Computed values

r²SCAN+D4 run on LaTa2W2O11ClF (P21/m, monoclinic) finished: formation energy = -2.81 eV/atom
rev-vdW-DF2 run on Pt4Br7F9 (P1) finished: formation energy = -0.88 eV/atom
DFT (r2SCAN) run on In2Hf4N3 (R-3m, rhombohedral) finished: formation energy = -1.12 eV/atom
PBE0 run on Ba31O30(OH)Br (P1) finished: formation energy = -2.54 eV/atom
hybrid DFT (HSE06) run on PbIn16Se7S16 (C2, monoclinic) finished: formation energy = -0.61 eV/atom
DFT (r2SCAN) run on KNi10Si5 (P4/m, tetragonal) finished: formation energy = -0.31 eV/atom
DFT (r2SCAN) run on cobalt(III) oxide (Co2O3) (Pbcn, orthorhombic) finished: formation energy = -1.28 eV/atom
hybrid DFT (HSE06) run on Mg3Hf2Ta2N8 (C2/m) finished: formation energy = -1.28 eV/atom